Simulation summary

At the r2SCAN meta-GGA level, the (10-10) face of wurtzite indium(III) nitride (film 12.4 angstroms in thickness) shows a surface energy γ of 1.4 J m-2.
According to MACE-MPA-0 (machine-learned potential), the (11-20) face of Si3C [R3m] (film 5.1 angstroms in thickness) has a surface energy γ of 1.1 J m-2.
In the lab, TaSi2 (P6222) shows a formation enthalpy of -116.8 kJ/mol. According to r2SCAN meta-GGA, TaSi2 (tantalum disilicide) [I4/mmm] (remark: doubtful: it includes the strain energy of another functional's geometry) has an enthalpy of formation of -0.4 eV atom⁻¹.
According to DFT (PBEsol), Pt2ThSi2 [P4/nmm] has a density of states N(E) averaged over approximately E_F ± 0.4 eV of 0.371 states/eV per atom.
As measured, undoped CuBr (zincblende, F-43m) has a band gap of 2.98 eV. At the PBE0 level, I substituting for Br in gamma-CuBr [F-43m] (1 in 16) shows a theoretical widest band gap in the vicinity of the Fermi level of 2.884 eV and a theoretical HOMO-LUMO energy gap ΔE_HL of 2.884 eV.
At the r2SCAN+rVV10 level, Ge_P (next to 2 Cd and 2 Ta) in TaGaCd2P4 [Pmm2] (1-in-16 replacement) (remark: doubtful) shows a total magnetic moment per cell of 1 μB.
According to PET-OMat-S (machine-learned potential), neutral Ge_i in α-quartz germanium oxide [P3_221] (in the germanium-rich limit, using a cell of 27 atoms) has a formation energy of 2.6 eV.
At the DFT (PBEsol) level, a neutral N interstitial in Pd [Fm-3m] (27-atom cell, from the pure elements) shows a formation energy of 1.3 eV.
According to DFT (PBEsol), the (010) face of NiPdGeSi [P2_1/m] (film 5.2 angstroms in thickness) has a density of states N(E) averaged over approximately E_F ± 0.2 eV of 0.413 states/eV per atom.
At the DFT (PBEsol) level, the (100) face of WNb [Cmmm] (film 4.8 angstroms in thickness) shows an average nearest-neighbor distance of 2.653 angstrom, a film thickness (nucleus to nucleus) of 2.949 angstrom and a minimum interatomic distance of 2.629 angstrom.
At the PBE+D3(BJ) level, an isolated sheet of VTiS4 [P2/m] (layer number N = 1) shows a cleavage energy E_cl of 0.6 J m-2.
According to DFT (PBE), ordered PbSe0.2Te0.8 [C2/m] has a Hill shear modulus of 24.33 GPa, a Hill Young's modulus E_H of 60.65 GPa, an isotropic Poisson ratio (VRH) of 0.246, an aggregate compressional wave velocity V_P of 3.030 km s⁻¹ and a polycrystalline shear wave velocity of 1.758 km s⁻¹.
According to DFT (PBE), the (100) face of wurtzite-derived zinc silicon nitride (film 5.2 angstroms in thickness) has a VBM depth below vacuum of 5.5 eV.
According to DFT (PBE), the (11-20) surface of NaBiS2 [R-3m] (6.0 Å film) (remark: doubtful: it includes the strain energy of another functional's geometry) has a surface energy γ of 0.6 J m-2.
At the DFT (PBE) level, the (110) face of TiHf2CN2 [I4/mmm] (film 8.9 angstroms in thickness) shows an average nearest-neighbor distance of 2.143 angstrom, a film thickness (nucleus to nucleus) of 6.776 angstrom and a minimum interatomic distance of 2.030 angstrom.
At the DFT (PBE) level, the (001) face of NbTa2Si6 [C222] (film 13.2 angstroms in thickness) shows an average nearest-neighbor distance of 2.594 angstrom, a film thickness (nucleus to nucleus) of 11.20 angstrom and a minimum interatomic distance of 2.541 angstrom.
According to DFT (PBE), the (010) face of AsSbSTe2 [C2/m] (film 4.0 angstroms in thickness) has an average nearest-neighbor distance of 2.501 angstrom, a film thickness (nucleus to nucleus) of 3.825 angstrom and a minimum interatomic distance of 2.329 angstrom.
At the PBEsol+D3(BJ) level, Sb_S in ordered CuS0.5Te0.5 [P4mm] (25% Sb substitution) shows a density of states N(E) averaged over approximately E_F ± 0.4 eV of 0.476 states/eV per atom.
At the DFT-LDA level, NbHfTa4C6 [Cmmm] (remark: doubtful: it includes the strain energy of another functional's geometry) shows a mixing enthalpy with respect to I4/mmm Ta2NbC3 and I4/mmm Ta2HfC3 of 1.893 meV atom⁻¹.
At the r2SCAN meta-GGA level, Hf_Ta (next to 8 Ta) in WTa2 [P4/mmm] (1-in-16 replacement) shows a lattice constant a of 3.251 angstrom, a c-axis lattice parameter of 9.895 angstrom, a mean dopant–neighbour distance over the 8 closest atoms of 2.914 angstrom and a volumetric strain based on volume per atom of 0.801 %.
According to r2SCAN meta-GGA, the (11-20) face of 3R-RhCuO2 (film 6.1 angstroms in thickness) has a VBM depth below vacuum of 4.6 eV.
At the DFT (PBE) level, a vanadium dopant on a chromium site in a sheet of GeCrTe3 (16.7% V substitution) shows a total magnetic moment per cell of 17 μB and a max. atomic spin moment m_s of 3.071 μB.
At the r2SCAN meta-GGA level, Zr substituting for Ti in TiMo [Pm-3m] (1 in 16) shows a substitution energy of 0.3 eV.
According to DFT (PBEsol), Ga_Al in RuAl (ruthenium aluminide) [P4/mmm] (biaxial ε_∥ = +3% on (001), 25% Ga) has a density of states N(E) averaged over approximately E_F ± 0.4 eV of 0.763 states/eV per atom.